Computed values

With TM, we obtain for a neutral Te-on-Pd antisite (6-fold site) in MgPd7As2Te2 (I4/mmm) (24-atom cell, from the pure elements) (remark: doubtful: it includes the strain energy of another functional's geometry) a formation energy of 1.48 eV.
Calculations on a nanosheet of rhombohedral SiSbTe3 (R-3) (2 layers thick) with rVV10 yield an ionization energy of 4.99 eV.
With r²SCAN, we obtain for epsilon-titanium monoxide (remark: doubtful: the average over energy may be far from the value at the Fermi level itself, and can even change the other way) a density of states within about 0.4 eV of the Fermi level of 0.178 states/eV per atom.
With HSE, we obtain for tetragonal CsRb4Br5(001) (I4/mmm) (thickness t = 17.3 Å) a surface energy of 0.10 J/m2.